Computed values

r2SCAN on r2SCAN+rVV10 geometries run on T-phase (P42/nmc) HfO2 (100) film with 8 layers of metal ions and vacuum on both sides, bare slab, Miller indices for a 3.6 × 3.6 × 5.2 Å cell (remark: not checked against measurements; the film left that phase as it relaxed, and what it became depends on the search) finished: excess energy per surface area (mean of both faces, relative to the crystal) = 1.345 J/m², energy relative to the bulk monoclinic (P21/c) phase = 533.5 meV per cation, magnitude of the difference between its faces' vacuum levels = 0.00 eV